Computed values

r2SCAN+rVV10 gives Mg4MnTe4S (I-4, tetragonal) (temp. 300 K) a frequency at 50% cumulative lattice thermal conductivity for 100 nm grains of 37 1/cm and a frequency at 90% cumulative lattice thermal conductivity for 100 nm grains of 71 1/cm. r2SCAN+rVV10 gives SrGeSe2 (Pmc21, orthorhombic) (temp. 300 K) a frequency at 50% cumulative lattice thermal conductivity for 100 nm grains of 59 1/cm and a frequency at 90% cumulative lattice thermal conductivity for 100 nm grains of 134 1/cm.